Simulation summary

We ran EAM (force field) on CoAg2Cu intermetallic (space group P-6m2, #187) (+0.5% biaxial strain in the (0001) plane) and found that its volume is 14.7 Å^3/atom.
When NbW2CN2 (space group P3m1, #156) is calculated with SevenNet-0 (machine-learned potential), the volume is 10.8 Å^3/atom.
When TiTaCSi (space group R3m, #160) (at 6 GPa) is calculated with PW91, the volume is 13.3 Å^3/atom.
We ran r2SCAN on Sn2CGe (space group P-4m2) (at 2 GPa) and found that its volume is 21.4 Å^3/atom.